First-principles data

| Formula | System | Theory | r(Mo–N) for the bond being broken [Å] | Mayer bond order (MBO) of the Mo–N bond being broken | r(H–O) for the bond being broken [Å] | Mayer bond order (MBO) of the H–O bond being broken | Forming Mo–O bond length [Å] | Mayer bond order of the forming Mo-O bond |
|---|---|---|---|---|---|---|---|---|
| the transition state of the gas-phase protolysis Mo((CH3)3CN)2(N(CH3)2)2 + CH3OH → Mo((CH3)3CN)2(N(CH3)2)(CH3O) + HN(CH3)2 | singlet path | ωB97X-D3(BJ) | 2.16 | 0.64 | 1.13 | 0.62 | 2.31 | 0.41 |